DFT results

According to PBEsol ΔSCF on r2SCAN+rVV10 geometries, a C atom (in a molecule with no bond to the surface; bonded to 2 H, O and C; C-O 1.44 Å, C-C 1.51 Å) of intact adsorbed (3-aminopropyl)triethoxysilane on a-SiO2 with OH coverage of 4.1 nm⁻² (adsorbate coverage of 0.69 per nm²) (remark: not checked against measurements; one small patch, and a learned potential made the glass; the surface is metastable, as it has a lower form) has a core-level C 1s binding-energy shift (relative to C bonded to 2 H, O and C in gaseous APTES) of -0.04 eV.

At the r2SCAN ΔSCF on r2SCAN+rVV10 geometries level, a C atom (in a molecule with no bond to the surface; bonded to 3 H and C; one of 2 alike) of intact adsorbed AlMe2(OiPr) on Ru(0001), with a full layer of H in fcc hollows (coverage 0.99 per nm²) (remark: not checked against measurements; at best metastable, as a reacted form is lower) shows a core-level C 1s binding-energy shift (relative to C bonded to 3 H and C in gaseous AlMe2(OiPr), after adding the adsorbate-free surface's work function) of -1.35 eV, an initial-state part of the C 1s shift (relative to C bonded to 3 H and C in gaseous AlMe2(OiPr), after adding the adsorbate-free surface's work function) of 0.19 eV and a final-state (screening) part of the C 1s shift (relative to C bonded to 3 H and C in gaseous AlMe2(OiPr), after adding the adsorbate-free surface's work function) of -1.54 eV.